Computed values

At the r²SCAN+rVV10 level, neutral Cu on the Ti site (next to 4 Cu and 8 Ti) in Ti3Cu (P4/mmm) (32-atom simulation cell, Cu-rich chemical potentials) shows an energy of formation of 0.43 eV.
According to DFT (r2SCAN), a neutral Ni vacancy (site 5 of 7) in CoNi7Ge4 (Pm) (relative to the pure elements, supercell of 24 atoms) has an energy of formation of 0.56 eV.
At the PET-OMat-S (machine-learned potential) level, a neutral Sb vacancy in Sc4SbS2 (P21/m) (28-atom cell, from the pure elements) shows an energy of formation of 3.00 eV.
At the vdW-DF3-opt1 level, a neutral Hf-on-Zr antisite in HfZrGe2 (R-3m) (28-atom cell, from the pure elements) (remark: doubtful: it includes the strain energy of another functional's geometry) shows an energy of formation of 0.34 eV.
At the r²SCAN+rVV10 level, a neutral I vacancy in K2LaO6I (Fm-3m) (relative to the pure elements, supercell of 40 atoms) (remark: doubtful: it includes the strain energy of another functional's geometry) shows an energy of formation of 13.97 eV.
At the optPBE-vdW level, a neutral Sb self-interstitial in LaPt3Sb (I4mm) (relative to the pure elements, supercell of 25 atoms) (remark: doubtful: it includes the strain energy of another functional's geometry) shows an energy of formation of 1.90 eV.
According to DFT (r2SCAN), a neutral O interstitial in SrNiCuSi (P-6m2) (32-atom cell, from the pure elements) has an energy of formation of -4.01 eV.
At the hybrid DFT (HSE06) level, a neutral Al-on-Zn antisite in Ca5Zn2Al (Fmmm) (32-atom cell, from the pure elements) (remark: doubtful: it includes the strain energy of another functional's geometry) shows an energy of formation of 0.12 eV.
At the optB88-vdW level, a neutral Sn vacancy in Ba2CaSnTe4 (P2/m) (relative to the pure elements, supercell of 32 atoms) (remark: doubtful: it includes the strain energy of another functional's geometry) shows an energy of formation of 2.55 eV.
At the hybrid DFT (HSE06) level, a neutral Rb-on-Cs antisite in CsRbMg2Bi2 (P4mm) (48-atom cell, from the pure elements) (remark: doubtful: it includes the strain energy of another functional's geometry) shows an energy of formation of 0.03 eV.
According to DFT (PBEsol), neutral C on the N site (site 3 of 7) in Nb3Mo5CN7 (Pm) (relative to the pure elements, supercell of 32 atoms) has an energy of formation of 1.07 eV.
At the DFT (r2SCAN) level, a neutral Se vacancy (site 2 of 3) in Pb5SnSe6 (P-3m1) (relative to the pure elements, supercell of 36 atoms) shows an energy of formation of 2.49 eV.
At the DFT (r2SCAN) level, a neutral In vacancy (next to 1 Ag, 12 Cu and 3 In) in AgCu8In3 (Cm) (relative to the pure elements, supercell of 36 atoms) shows an energy of formation of 1.06 eV.
At the DFT (r2SCAN) level, a neutral Pd vacancy in Zr2PdSb3 (P-4m2) (relative to the pure elements, supercell of 24 atoms) shows an energy of formation of 1.06 eV.
At the hybrid DFT (HSE06) level, a neutral Cu vacancy in Cu6InO8Cl (Fm-3m) (relative to the pure elements, supercell of 32 atoms) (remark: doubtful: it includes the strain energy of another functional's geometry) shows an energy of formation of 2.30 eV.
At the r²SCAN+SOC level, a neutral Ba interstitial in Ba2IrO6 (Fm-3m) (72-atom cell, from the pure elements) (remark: doubtful: it includes the strain energy of another functional's geometry) shows an energy of formation of -5.12 eV.
According to PET-OMat-S (machine-learned potential), a neutral In vacancy in InN (I4/mmm) (-2.4% biaxial (001) strain, 32-atom supercell, In-rich conditions) has an energy of formation of 2.96 eV.
According to PET-OMat-S (machine-learned potential), a neutral Sn vacancy in Sr2InSn (Fm-3m) (32-atom cell, from the pure elements) has an energy of formation of 1.37 eV.
According to DFT (PBEsol), a neutral La-on-Y antisite (site 1 of 2) in La2Y3ScTe6 (P-1) (36-atom cell, from the pure elements) has an energy of formation of -0.49 eV.
According to SevenNet-l3i5 (machine-learned potential), a neutral P vacancy (site 1 of 3) in Ga6P5Sb (Cm) (36-atom cell, from the pure elements) has an energy of formation of 1.70 eV.
At the DFT (PBEsol) level, neutral Mo on the Mn site in MoMnIr2 (P4/mmm) (relative to the pure elements, supercell of 32 atoms) shows an energy of formation of 0.16 eV.
At the MACE-MPA-0 (machine-learned potential) level, neutral Cd on the Zn site in Mg2CdZn2Se5 (I-4m2) (relative to the pure elements, supercell of 30 atoms) shows an energy of formation of 0.17 eV.
According to PET-OMAD-S (machine-learned potential), a neutral Sn vacancy in SnMoTe4 (P-6m2) (relative to the pure elements, supercell of 24 atoms) (remark: doubtful: it includes the strain energy of another functional's geometry) has an energy of formation of 0.23 eV.
According to r²SCAN+rVV10, a neutral H interstitial in La2Zn3MnGe4 (P-4m2) (30-atom cell, from the pure elements) (remark: doubtful: it includes the strain energy of another functional's geometry) has an energy of formation of 0.41 eV.